Calculated properties

reactant complex of the gas-phase oxidative addition TaHCp2 + Cl2 → TaHCp2Cl2, S = 1
functional: ωB97X-D3(BJ)
entropy at 298 K and 1 bar relative to the separated reactants: -124.8 J/(mol K)
total Hirshfeld charge on the first reactant's atoms: -0.07 e
net spin population on the first reactant's atoms: 1.98

the reaction SiH3N(CH3)2* → N(CH3)2* + SiH3* on Si-terminated PtSi(011) (axes b < a < c) precovered with 3.8 PF3 per nm², 1.58 nm² cell
functional: harmonic transition-state theory on rev-vdW-DF2
remark: this method missed its lab check on clean surfaces' barriers; the barrier may be far too high, as the path may not begin at the reactant's lowest pose; counts from the reactant's rearranged layer; the top may be too high, as its layer is in a higher form than the reactant's; any barrier to entering the layer is left out; may be too fast, as any rise to the separated fragments isn't counted
log10 of the reaction probability per collision from the gas (300 °C, if the layer doesn't block it): -4.9

interstitial O in amorphous Ga-Zn-O with an Ga/Zn atomic ratio of 5/1, where, in charge state 0, a peroxide bond joins an O lying 2.00 Å from Ga and 2.32 Å from Zn to an O lying 1.89 and 1.93 Å from two Ga atoms
functional: HSE06 hybrid DFT
remark: a learned potential made the glass; not checked against measurements, and a related check on crystals missed; a single hole may be bound too weakly; one site in one model
transition level below conduction band (0/-1): 1.59 eV
transition level below conduction band (-1/-2): 2.06 eV
transition level above valence band (0/-1): 1.74 eV
transition level above valence band (-1/-2): 1.27 eV

a-InGaZnO4, bare surface, band of the Ga-C stretch of CH3 bonded to Ga (one mode per cell) at the reacting site before the step AlMe2* → AlMe* + Me* (earlier: AlMe3 monomer dissociates at its bond to Me), cell covering 1.2 square nanometres
functional: rev-vdW-DF2
remark: not checked against measurements; one small patch, and a learned potential made the glass
infrared intensity (per cell, field normal to the surface): 2.3 km/mol

reaction Cu(iPr-amd)* → Cu(CH3CH(CH2)NC(CH3)NCH(CH3)CH3)* + H* on Al-terminated θ-CuAl2(001) precovered with 5.5 C2H5 per nm², 1.83 nm² cell, iPr-amd: N,N'-diisopropylacetamidinate
functional: harmonic transition-state theory on r2SCAN+rVV10//rev-vdW-DF2
remark: the same calculation in rev-vdW-DF2 missed its lab check on clean surfaces' barriers; the surface itself rearranges; the layer rearranges into a higher form than its reference, and a lower one may exist; an adsorbed state may be short-lived; may be too fast, as any rise to the separated fragments isn't counted
log10 of the forward rate constant in s⁻¹ (200 °C): -6.1
log10 of the forward rate constant in s⁻¹ (300 °C): -2.9
log10 of the forward rate constant in s⁻¹ (400 °C): -0.6

wurtzite AlN, Sc-vacancy pair (Sc_Al–V_N), charge +2, spin 1/2, about Cs symmetry, nucleus: Al with 4 N at 1.86 to 1.91 Å, 6.17 Å from the atom with the most spin, mean of 2 alike
functional: HSE06 hybrid DFT
remark: the isotropic part lacks core polarization
isotropic ²⁷Al hyperfine coupling a: 5.73 MHz
axial ²⁷Al hyperfine coupling b (A∥ = a + 2b): 0.58 MHz

Si2Cl6 adsorbate on a hydroxylated In2O3(111) surface (bixbyite structure) with a bridging OH coverage of 3.4 per nm², intact molecule, surface coverage 0.56 nm^-2
functional: r2SCAN+rVV10
remark: at best metastable, as a reacted form is lower in r2SCAN+rVV10; a bond of the surface opens
net Bader charge on the adsorbate: 0.07 e
vacuum level shift on adsorption: 1.03 eV

gaseous GeMe3(dmp), name: (3-dimethylaminopropyl)trimethylgermane
functional: binary-encounter-Bethe (BEB) theory on G0W0 levels//ωB97X-D3(BJ)
remark: not checked against measurements
electron energy at the peak of the ionization cross section: 70 eV

amorphous Ga-Zn oxide (Ga:Zn = 1:5), O atom (bonded to 4 Zn at 1.95 to 2.08 Å) (the lower in coupling of 2 such), defect-free, quenched sample 4
functional: r2SCAN meta-GGA
remark: such values missed their lab check; a learned potential made the glass
quadrupole coupling C_Q of ¹⁷O: -1.54 MHz
field-gradient asymmetry η: 0.70

hexagonal GeO2, Se-for-O substitution (Se_O), chemical potentials referenced to the elemental phases
functional: r2SCAN with HSE06 band edges
remark: not checked against measurements
formation energy with Fermi level in mid gap: 3.34 eV
most stable charge with Fermi level in mid gap: 0.00 e

amorphous In-Ga-Zn-O (In:Ga:Zn = 1:4:1), O atom (bonded to 4 Ga at 1.94 to 2.01 Å), quenched sample no. 7, free of defects
functional: HSE06 on r2SCAN geometries
remark: such values missed their lab check; a learned potential made the glass
quadrupole coupling C_Q of ¹⁷O: -1.57 MHz

hydroxylated α-Al2O3(0001) surface with 15.3 bridging OH groups per nm², C atom (in a molecule with no bond to the surface; bonded to 2 H and 2 C; one of 2 alike) of intact adsorbed butanal, adsorption density 0.73 nm⁻²
functional: HSE06 ΔSCF on r2SCAN+rVV10 geometries
remark: not checked against measurements
core-level C 1s binding-energy shift (relative to C bonded to 2 H and 2 C in gaseous butanal, a mean over 2 such atoms): -1.09 eV

molybdenite (MoS2) [#194], N-Ta pair (N_S–Ta_Mo), 2H polytype, at the measured lattice, charge -1, Cs symmetry, local vibrational mode: the 3rd highest of 3
functional: r2SCAN meta-GGA
isotope shift of the harmonic wavenumber (¹⁵N in place of ¹⁴N at the defect's N): -16.6 cm-1

S in place of one Si atom 5.3 Å below the Si-terminated ZrSi2(021) surface, axes c < a < b
functional: RPBE on rescaled rev-vdW-DF2 geometries
remark: the same calculation in rev-vdW-DF2 missed its lab check on pure metals
substitution energy (S taken from gaseous H2S minus H2, Si returned to solid Si): 0.52 eV

the reaction Rh(cod)(Cp)* → Rh(cyclo[CCHCHCHCH])(cod)* + H* on Rh(111) precovered with 7.6 CO per nm², 1.57 nm² cell, cod: 1,5-cyclooctadiene
functional: harmonic transition-state theory on optB88-vdW//rev-vdW-DF2
remark: the same calculation in rev-vdW-DF2 missed its lab check on clean surfaces' barriers; may be too fast, as any rise to the separated fragments isn't counted
log10 of the forward rate constant in s⁻¹ (200 °C): 5.0
log10 of the forward rate constant in s⁻¹ (300 °C): 6.6
log10 of the forward rate constant in s⁻¹ (400 °C): 7.6

bare (111)-oriented aluminum surface, ordered monolayer of the phosphonic acid C18H39O3P (R-PO(OH)2 → RPO3H* + ½ H2, R = octadecyl), coverage 4.84 molecules nm⁻², 1 per surface cell
functional: BEEF-vdW on rev-vdW-DF2 geometries
remark: this kind of calculation missed its lab check; such changes were mostly too negative; a thicker slab binds a little more weakly
change in work function on coating: -2.03 eV